1. Hg3Zn5S3Se5 [P3m1], Ga_Hg (next to 4 S), 1/9 substitution: HSE06 hybrid DFT calculated largest gap near E_F 0.554 eV, calculated highest occupied to lowest unoccupied eigenvalue gap 0.000 eV
2. alpha-Mg2C3, Cd_Mg, 1/16 substitution: HSE06 hybrid DFT calculated largest gap near E_F 2.338 eV, calculated highest occupied to lowest unoccupied eigenvalue gap 2.338 eV
3. CaGeO3 perovskite [Pnma], Te substituting for Ca, 1 in 8: r²SCAN+SOC calculated largest gap near E_F 2.314 eV, calculated highest occupied to lowest unoccupied eigenvalue gap 0.000 eV
4. NiV2F12 [P-1], neutral Va_F (site 3 of 6), calculated in a cell of 45 atoms: HSE06 hybrid DFT (remark: doubtful) calculated largest gap near E_F 2.197 eV
5. CaInCl3 [Cmcm], Pb_In, 1/6 substitution: HSE06 hybrid DFT calculated largest gap near E_F 2.142 eV, calculated highest occupied to lowest unoccupied eigenvalue gap 1.286 eV, total spin magnetic moment of the cell 1 μ_B, highest spin magnetic moment among all atomic sites 0.351 μ_B
6. Ag2ZnGeS4 [Pmn21], Sb_Zn, 1/4 substitution: HSE06 hybrid DFT calculated largest gap near E_F 1.253 eV, calculated highest occupied to lowest unoccupied eigenvalue gap 0.000 eV [experiment: undoped Ag2ZnGeS4 (tetragonal, I-42m): band gap = 2.5 eV]
7. Sr2Bi2O5 [P21/c], neutral Bi_Sr, calculated in a cell of 36 atoms: HSE06 hybrid DFT calculated largest gap near E_F 2.804 eV, calculated highest occupied to lowest unoccupied eigenvalue gap 0.000 eV
8. zinc-blende ZnO: HSE06 hybrid DFT calculated largest gap near E_F 2.381 eV, calculated highest occupied to lowest unoccupied eigenvalue gap 2.381 eV [experiment: band gap = 3.27 eV (zinc blende)]
9. In4Al3As6Sb [Cm], Pb_In (site 1 of 4), 1/12 substitution: HSE06 hybrid DFT calculated largest gap near E_F 0.281 eV, calculated highest occupied to lowest unoccupied eigenvalue gap 0.000 eV
10. MgSn3Zn2O6 [Cm], neutral Mg_Zn (site 1 of 2), calculated in a cell of 24 atoms: HSE06+D3(BJ) calculated largest gap near E_F 3.056 eV, calculated highest occupied to lowest unoccupied eigenvalue gap 3.056 eV
11. β-Sr2SiO4 [P21/c], Ir_Si, 1/4 substitution: HSE06 hybrid DFT calculated largest gap near E_F 2.430 eV, calculated highest occupied to lowest unoccupied eigenvalue gap 2.430 eV, total spin magnetic moment of the cell 3 μ_B
12. HfSnS2Se2 [C2/m]: r²SCAN+rVV10 calculated largest gap near E_F 0.958 eV, calculated highest occupied to lowest unoccupied eigenvalue gap 0.958 eV
13. Mg3BN3 [P4/mmm], Cu substituting for Mg (5-fold site), 1 in 24: HSE06 hybrid DFT calculated largest gap near E_F 1.135 eV, calculated highest occupied to lowest unoccupied eigenvalue gap 0.000 eV, highest spin magnetic moment among all atomic sites 0.239 μ_B
14. MgCdZn6S8 [P-42m], neutral Vac_Zn (site 2 of 3), calculated in a cell of 32 atoms: r²SCANh (remark: doubtful: the moment doesn't fit the electron count, so bands are partly filled on this k-mesh) calculated largest gap near E_F 2.430 eV, calculated highest occupied to lowest unoccupied eigenvalue gap 0.000 eV, total spin magnetic moment of the cell 1.75 μ_B, highest spin magnetic moment among all atomic sites 0.266 μ_B
15. 3R-CuInO2: HSE06 hybrid DFT calculated largest gap near E_F 1.705 eV, calculated highest occupied to lowest unoccupied eigenvalue gap 1.705 eV
16. Y2Sc4InN7 [Imm2]: GW (G0W0@r²SCAN) calculated largest gap near E_F 1.225 eV, calculated highest occupied to lowest unoccupied eigenvalue gap 1.225 eV
17. wurtz-stannite Cu2ZnSiS4: r²SCAN+rVV10 calculated largest gap near E_F 1.809 eV, calculated highest occupied to lowest unoccupied eigenvalue gap 1.809 eV [experiment: optical gap = 3.25 eV (orthorhombic wurtz-stannite, optical band edge)]
18. Cd6STe5 [C222], neutral S-on-Te antisite (site 1 of 3), 24-atom cell: WC calculated largest gap near E_F 0.346 eV, calculated highest occupied to lowest unoccupied eigenvalue gap 0.346 eV
19. Pb3Ti2SnO9 [Pmm2], neutral O vacancy (site 3 of 6), 30-atom cell: r²SCAN+rVV10 calculated largest gap near E_F 1.870 eV, calculated highest occupied to lowest unoccupied eigenvalue gap 0.270 eV
20. ordered Mg0.125Cd0.875Te [Fmm2], neutral Vac_Te (site 1 of 4), calculated in a cell of 32 atoms: HSE06 hybrid DFT calculated largest gap near E_F 1.782 eV, calculated highest occupied to lowest unoccupied eigenvalue gap 1.782 eV
21. Sc2GaAlN4 [Pm], neutral Al_Sc (site 1 of 2), calculated in a cell of 32 atoms: DFT (PBEsol) calculated largest gap near E_F 2.673 eV, calculated highest occupied to lowest unoccupied eigenvalue gap 2.673 eV
22. CsTlBr2 [R-3m]: DSH calculated largest gap near E_F 5.456 eV, calculated highest occupied to lowest unoccupied eigenvalue gap 5.456 eV
23. K3CuC4N4 [R3c], neutral Cu vacancy, 48-atom cell: DFT (PBEsol) calculated largest gap near E_F 4.287 eV, calculated highest occupied to lowest unoccupied eigenvalue gap 0.000 eV
24. Cd3S2Se [P63mc], neutral Vac_Se, calculated in a cell of 36 atoms: DFT (PBEsol) calculated largest gap near E_F 0.878 eV, calculated highest occupied to lowest unoccupied eigenvalue gap 0.878 eV